DFT results

DFT (LDA) gives orthorhombic RuZn3 in Pmmm an electronic density of states near the Fermi level (within about 0.2 eV) of 0.697 states/eV per atom and an avg. Fermi velocity v_F of 4.105 10⁵ m/s. DFT-PBEsol predicts that PtGe2 in Pnnm has an electronic density of states near the Fermi level (within about 0.2 eV) of 0.367 states/eV per atom, an orientationally averaged unscreened plasma frequency of 4.334 eV and a bulk resistivity × MFP, directional mean of 17.02 10⁻¹⁶ Ω m². LDA (VWN) predicts that LaTeSe2O in P4/nmm has an electronic density of states near the Fermi level (within about 0.2 eV) of 0.155 states/eV per atom. optB88-vdW predicts that tetragonal Cu4Si in I4/m has an electronic density of states near the Fermi level (within about 0.2 eV) of 0.263 states/eV per atom.